DFT results

UNi$_{4}$Zn (space group No. 216) by HSEsol → DOS within ~0.4 eV of E$_{F}$ 0.664 states/eV per atom
ordered Zr$_{0.5}$Ti$_{0.5}$N (space group No. 164), Ti$_\text{Zr}^{0}$ (site 2 of 2), 48-atom cell by r2SCAN → DOS within ~0.4 eV of E$_{F}$ 0.381 states/eV per atom